| Formula | Space group | Case | Method | Remark | Highest zone-center phonon frequency [cm⁻¹] |
|---|---|---|---|---|---|
| HfTi2PtAu2Al3 | Amm2 | - | SevenNet-0 (machine-learned potential) | without LO-TO splitting | 357 |
| Cs4H2ClBr | P2/m | at 6 gigapascals | PBEsol | doubtful: it relaxed to a cell whose proportions differ from the given one's by over 8%; without LO-TO splitting | 859 |